Computed values

Calculations on ordered Sn0.5Ge0.5S0.75Se0.25 (Cm) ((001) biaxial strain, ε = -1%) with LDA yield a theoretical energy band gap of 0.0 eV.
With PBEsol, we obtain for Pt5Si (P-1) a theoretical energy band gap of 0.0 eV.
With HISS, we obtain for Ga4C3 (R-3m) (-1.6% biaxial strain in the (0001) plane) a theoretical energy band gap of 1.4 eV.
With HSE06, we obtain for GeSi3 (R3m) (-1.6% biaxial strain in the (0001) plane) a theoretical energy band gap of 1.0 eV.
With PBEsol, we obtain for LiNi2IO6 (R3) a theoretical energy band gap of 0.2 eV.
Calculations on Y2LuAlO6 (R-3) with DD-r²SCANH yield a theoretical energy band gap of 7.0 eV.
Calculations on Ba3O2Se (P-3m1) with HSE06 yield a theoretical energy band gap of 2.4 eV.
With r2SCAN, we obtain for La2CoGe (R3m) (using the La2CoSi cell parameters) a theoretical energy band gap of 0.0 eV.